DFT results

| Formula | System | Method | Remark | Result |
|---|---|---|---|---|
| Si(100)-(2×1) with one OH and one H on each dimer, all OH on the same side of the dimer row, after replacing 0.8 OH per nm² by F | reaction OH(surface) + 1/2 F2(g) → F(surface) + 1/2 O2(g) + 1/2 H2(g), 1.18 nm² cell | rev-vdW-DF2//r²SCAN+rVV10 | r2SCAN+rVV10 missed its lab check on metals | avg. reaction energy, zero to current coverage -0.61 eV |
| structurally rearranged fluorine-bearing amorphous Al$_{2}$O$_{3}$ with 1.8 oxygen atoms per square nanometer each replaced by 2 F | reaction O(surface) + 2 HF(g) → 2 F(surface) + H2O(g), 1.11 nm² cell | rev-vdW-DF2//r²SCAN+rVV10 | not checked against measurements; a rebuilt layer, which a real surface needn't reach; one patch of a glass that a learned potential made | avg. reaction energy, zero to current coverage -1.38 eV; mean ΔE$_{rxn}$ from 0.9 nm⁻² up to this coverage -1.40 eV |